## Li$_{4}$SnGeO$_{6}$ (space group #5)
r2SCAN meta-GGA results
mean electron mass: 0.49 electron masses

## CdMnPa$_{2}$O$_{8}$ (space group #5)
r2SCAN meta-GGA results
mean electron mass: 6.50 electron masses

## BaAg$_{2}$OsBr$_{8}$ (space group #2)
r²SCAN+rVV10 results
mean electron mass: 8.80 electron masses

## Tl$_{2}$MnCl$_{4}$ (space group #11)
r²SCAN+U+rVV10 results
mean electron mass: 0.63 electron masses

## fransoletite (Ca$_{3}$Be$_{2}$(HPO$_{4}$)$_{2}$(PO$_{4}$)$_{2}$·4H$_{2}$O)
r2SCAN meta-GGA results
mean electron mass: 0.52 electron masses

## Ba2BiInO6 (space group Fm-3m)
HSE06 + spin-orbit coupling results
mean electron mass: 0.15 electron masses

## Ba$_{4}$Sb$_{4}$Se$_{11}$ (space group #58)
r²SCAN+rVV10 results
mean electron mass: 1.80 electron masses

## CsLaO2 (space group R-3m)
r2SCAN meta-GGA results
mean electron mass: 0.55 electron masses

## MgMnB2O5 (space group P-1)
r²SCAN+U results
mean electron mass: 0.50 electron masses

## Ba$_{3}$TeSe$_{2}$ (space group #164)
r²SCAN+rVV10 results
mean electron mass: 0.41 electron masses

## KCu7CdO2(SeO3)2Cl9 (space group C2/m)
r2SCAN meta-GGA results
mean electron mass: 5.90 electron masses

## AcIBr$_{2}$ (space group #63)
r²SCAN+rVV10 results
mean electron mass: 0.60 electron masses